Q: What does r²SCAN, harmonic give for tetragonal zircon BiVO4 (element: Bi)?
A: The RMS displacement of Bi along one axis at 298 K (r2SCAN) is 0.101 Å.